According to PET-MAD-S 1.6 (machine-learned potential), F6 K2 Mg1 Zn1 [Fm-3m] has a mean lattice thermal conductivity at 300 K of 4.260 W/(m K) and a mean lattice thermal conductivity at 300 K with a single isotope of each element of 4.280 W/(m K).